DFT results

Calculations on Cs2PbF6 (P-3m1, no. 164) with vdW-DF3-opt2 yield a Hill-averaged shear modulus GH of 12.75 GPa, a polycrystalline Young's modulus (Hill) of 32.93 GPa, a C11 of 45.17 GPa, a C12 of 19.99 GPa and a C13 of 18.39 GPa. Calculations on BaIrNiCu (R3m) with PET-OMat-S (machine-learned potential) yield a Hill-averaged shear modulus GH of 28.48 GPa, a polycrystalline Young's modulus (Hill) of 75.81 GPa, a C11 of 188.0 GPa, a C12 of 76.32 GPa, a C13 of 25.54 GPa and a C33 of 97.71 GPa. Calculations on ZrRh2 (P6_3/mmc, no. 194) with SevenNet-0 (machine-learned potential) yield a Hill-averaged shear modulus GH of 18.42 GPa, a polycrystalline Young's modulus (Hill) of 53.42 GPa, a C11 of 224.4 GPa, a C12 of 189.9 GPa, a C13 of 127.2 GPa and a C33 of 262.6 GPa. With PBEsol, we obtain for K2MgZnF6 (Fm-3m, no. 225) a Hill-averaged shear modulus GH of 40.70 GPa, a polycrystalline Young's modulus (Hill) of 103.7 GPa, a maximum phonon frequency at Γ (simulation cell) of 516.3 1/cm, an energy of mixing ΔE_mix (reference states: KZnF3 and KMgF3, both in space group Pm-3m) of 1.518 meV per atom, a Poisson's ratio (Voigt–Reuss–Hill average) of 0.274 and a speed of sound (longitudinal, polycrystalline) of 6.021 km/s. With PET-OMAD-S (machine-learned potential), we obtain for InSbSe4 (C2/m) a Hill-averaged shear modulus GH of 18.93 GPa, a polycrystalline Young's modulus (Hill) of 50.68 GPa, a Poisson's ratio (Voigt–Reuss–Hill average) of 0.339, a speed of sound (longitudinal, polycrystalline) of 3.498 km/s, a polycrystalline shear wave velocity of 1.728 km/s and a θD from elastic constants of 199.9 K. With PBEsol, we obtain for GaPO4 (C2221) a Hill-averaged shear modulus GH of 23.88 GPa, a polycrystalline Young's modulus (Hill) of 48.71 GPa, a Poisson's ratio (Voigt–Reuss–Hill average) of 0.020, a speed of sound (longitudinal, polycrystalline) of 3.906 km/s and a polycrystalline shear wave velocity of 2.734 km/s. With PET-OMAD-S (machine-learned potential), we obtain for Cu3NbSe3Te (R3m, no. 160) a Hill-averaged shear modulus GH of 22.77 GPa, a polycrystalline Young's modulus (Hill) of 56.93 GPa, a C11 of 64.65 GPa, a C12 of 20.25 GPa, a C13 of 26.09 GPa and a C33 of 68.26 GPa. With PBEsol, we obtain for Au2CdSiSe2STe (Cm) a Hill-averaged shear modulus GH of 14.15 GPa, a polycrystalline Young's modulus (Hill) of 37.48 GPa, a maximum phonon frequency at Γ (simulation cell) of 487.8 1/cm, an energy of mixing ΔE_mix (reference states: Au2CdSiS3Te and Au2CdSiSe3Te, both in space group Cm) of 1.029 meV per atom, a Poisson's ratio (Voigt–Reuss–Hill average) of 0.324 and a speed of sound (longitudinal, polycrystalline) of 2.742 km/s. With PBEsol, we obtain for GaAl4N2As3 (I-4m2, no. 119) a Hill-averaged shear modulus GH of 46.33 GPa, a polycrystalline Young's modulus (Hill) of 120.5 GPa, a C11 of 165.2 GPa, a C12 of 78.20 GPa, a C13 of 81.24 GPa and a C33 of 113.3 GPa. Calculations on Rb4CdP2 (R-3m, no. 166) with PET-MAD-S 1.6 (machine-learned potential) yield a Hill-averaged shear modulus GH of 6.04 GPa, a polycrystalline Young's modulus (Hill) of 16.02 GPa, a C11 of 24.30 GPa, a C12 of 11.23 GPa, a C13 of 9.32 GPa and a C33 of 31.31 GPa. With SevenNet-l3i5 (machine-learned potential), we obtain for BaLaGa2O6 (Fm-3m) a Hill-averaged shear modulus GH of 67.25 GPa, a polycrystalline Young's modulus (Hill) of 175.9 GPa, a C11 of 234.1 GPa, a C12 of 111.8 GPa, a C44 of 71.65 GPa and a Poisson's ratio (Voigt–Reuss–Hill average) of 0.308. With PET-OMat-S (machine-learned potential), we obtain for CoPdNi4 (Cmmm, no. 65) a Hill-averaged shear modulus GH of 86.65 GPa, a polycrystalline Young's modulus (Hill) of 223.8 GPa, a Poisson's ratio (Voigt–Reuss–Hill average) of 0.291, a speed of sound (longitudinal, polycrystalline) of 5.554 km/s, a polycrystalline shear wave velocity of 3.013 km/s and a θD from elastic constants of 442.1 K.